Crystal  Space group  System  Theory  Remark  Result
alpha-quartz SiO2  P3221  F on O's site next to S on O's site, charge 0, spin 1/2, about C1 symmetry, nucleus: S with 2 Si at 2.07 to 2.11 Å, part of the defect, 2.11 Å from the atom with the most spin  HSE06  this charge is never the stable one  quadrupole coupling constant (QCC) eQV_zz/h for sulfur-33 21.5 MHz; η_EFG 0.37; site spin magnetisation (Voronoi-cell integration) 0.132 electrons; atomic s spin population ρs (PAW sphere) 0.004 electrons; spin-up minus spin-down p occupation in the atom's PAW sphere 0.089 electrons; d-orbital spin population in the atom's PAW sphere 0.001 electrons
baddeleyite-type hafnium oxide  -  magnesium substitutional on hafnium paired with a sulfur substitutional on oxygen, charge +1, spin 1/2, on the O site with 3 Hf at a mean 2.08 Å, about C1 symmetry, nucleus: S with 1 O at 1.61 Å, 1 Mg at 2.43 Å and 2 Hf at 2.70 to 2.95 Å, part of the defect and with the most spin  DD-PBE0 on HSE06 geometries  this charge is never the stable one  quadrupole coupling constant (QCC) eQV_zz/h for sulfur-33 52.0 MHz; site spin magnetisation (Voronoi-cell integration) 0.601 electrons
diamond cubic silicon  Fd-3m, cubic  substitutional gold impurity paired with a substitutional sulfur impurity, charge +1, spin 1, about C3v symmetry, nucleus: S with 3 Si at 2.32 Å and 1 Au at 2.71 Å, part of the defect, 2.71 Å from the atom with the most spin  r²SCAN on HSE06 geometries  the ground state is unsure  quadrupole coupling constant (QCC) eQV_zz/h for sulfur-33 19.4 MHz; site spin magnetisation (Voronoi-cell integration) 0.020 electrons
wurtzite aluminum nitride  -  sulfur substitutional on nitrogen paired with an aluminum monovacancy, charge +1, spin 3/2, about Cs symmetry, nucleus: S with 3 Al at 2.26 to 2.30 Å, part of the defect, 2.93 Å from the atom with the most spin  DD-PBE0 on HSE06 geometries  the ground state is unsure  quadrupole coupling constant (QCC) eQV_zz/h for sulfur-33 -3.93 MHz; site spin magnetisation (Voronoi-cell integration) 0.154 electrons
cubic diamond (carbon)  -  substitutional oxygen impurity paired with a substitutional sulfur impurity, charge +1, spin 1/2, about Cs symmetry, nucleus: S with 3 C at 1.68 to 1.72 Å, part of the defect, 2.71 Å from the atom with the most spin  DD-PBE0 on HSE06 geometries  -  quadrupole coupling constant (QCC) eQV_zz/h for sulfur-33 42.8 MHz; site spin magnetisation (Voronoi-cell integration) 0.021 electrons